Simulation summary

* SSeW, ultrathin sheet, +2.4% biaxial strain in its plane: r²SCAN (remark: doubtful) electron affinity 4.58 eV
* trigonal AlN2Y (space group P3m1), on the lattice of InAlN2: GGA-PBEsol lowest ω_opt(Γ) (< 0 if imaginary) 145.5 cm⁻¹
* tetragonal LaNaO7Ta2 (space group P4/mmm): HSE06@PBE calculated minimum vertical band gap 4.280 eV
* monoclinic ordered CdS0.5Se0.5 (space group Cm), Cm order with 50% unlike pairs: revPBE+D3(BJ) configurational energy relative to the ordered Cm structure containing 44% unlike pairs -1.062 meV atom⁻¹
* trigonal C5NbSi4 (space group P3m1): GGA-PBE V/N 11.3 Å³ per atom
* hexagonal silicon dioxide (space group P6222): GGA-PBE electron band mass 0.52 mₑ; vs lab value: SiO2 (amorphous): electron mass 0.5 m_e (film, tunnelling effective mass, thermally grown thin oxide, Fowler-Nordheim tunnelling)
* HfPtSe4 (space group P2/m): rev-vdW-DF2 (remark: doubtful: the gap is so narrow that the bands may be crossed or inverted) calculated band gap Eg 0.09 eV
* rhombohedral ordered GaAs0.5Sb0.5 (space group R3m): GGA-PBE (remark: doubtful: it includes the strain energy of another functional's geometry) formation energy -0.21 eV atom⁻¹